Task: estimate the r²SCAN+rVV10 + transition-state theory with a kT/h prefactor result for an O vacancy near the interface of HfO2/SiO2 on Si(001) (model 2) (2.6 Å into the amorphous SiO2 from interface 1, the upper (001) face of Si against SiO2, total charge 0, reaction: Si-Si + H2O → Si-OH + H-Si) (remark: one path at one site in one model; may include a change elsewhere in the stack; not checked against measurements).
Answer: log10 of the zero-point-corrected forward rate per second (at 125 °C) 1.0, log10 of the zero-point-corrected forward rate per second (at 400 °C) 6.1, log10 of the zero-point-corrected reverse rate per second (at 125 °C) -31.4 and log10 of the zero-point-corrected reverse rate per second (at 400 °C) -13.1

Q: What does r²SCAN + transition-state theory with a kT/h prefactor give for an O vacancy near the SiO2 interface on the polar faces of 4H-SiC (model 3) (0.6 Å into the amorphous SiO2 from interface 2, the C face, (000-1), of 4H-SiC against SiO2, total charge 0, reaction: Si-C + H2O → Si-OH + H-C) (remark: one path at one site in one model; the bonds that change differ from those named; may include a change elsewhere in the stack; not checked against measurements)?
A: The log10 of the zero-point-corrected forward rate per second (at 125 °C) is -24.2, the log10 of the zero-point-corrected forward rate per second (at 400 °C) is -8.8, the log10 of the zero-point-corrected reverse rate per second (at 125 °C) is -26.5 and the log10 of the zero-point-corrected reverse rate per second (at 400 °C) is -10.2.

Task: estimate the HSE06 + transition-state theory with a kT/h prefactor result for nitrogen vacancy near the Si3N4/Si(001) interface (0.5 Å into the Si from interface 2, total charge +1, reaction: among the atoms of the N vacancy + H2, a step that breaks Si-Si and H-H and forms Si-H, Si-H and Si-H) (remark: one path at one site in one model; a more direct path may be much lower; not checked against measurements).
Answer: log10 of the zero-point-corrected forward rate per second (at 125 °C) 8.8, log10 of the zero-point-corrected forward rate per second (at 400 °C) 10.7, log10 of the zero-point-corrected reverse rate per second (at 125 °C) -5.2 and log10 of the zero-point-corrected reverse rate per second (at 400 °C) 2.4

Q: What does HSE06 + transition-state theory with a kT/h prefactor give for Si dangling bond back-bonded to two N and one O near the Si4O5N2/Si(001) interface (4.1 Å into the amorphous Si4O5N2 from interface 1, total charge 0, reaction: Si-H + HCl → Si-Cl + H2) (remark: one path at one site in one model; not checked against measurements)?
A: The log10 of the zero-point-corrected forward rate per second (at 125 °C) is 5.0, the log10 of the zero-point-corrected forward rate per second (at 400 °C) is 8.5, the log10 of the zero-point-corrected reverse rate per second (at 125 °C) is 4.1 and the log10 of the zero-point-corrected reverse rate per second (at 400 °C) is 7.9.

Task: estimate the RPBE + transition-state theory with a kT/h prefactor result for oxygen vacancy near the a-HfO2/a-SiO2 interface (model 2) (5.3 Å into the amorphous SiO2 from interface 1, total charge 0, reaction: Si-Si + H2 → Si-H + H-Si) (remark: one path at one site in one model; not checked against measurements).
Answer: log10 of the zero-point-corrected forward rate per second (at 125 °C) -10.2, log10 of the zero-point-corrected forward rate per second (at 400 °C) -0.5, log10 of the zero-point-corrected reverse rate per second (at 125 °C) -18.9 and log10 of the zero-point-corrected reverse rate per second (at 400 °C) -5.7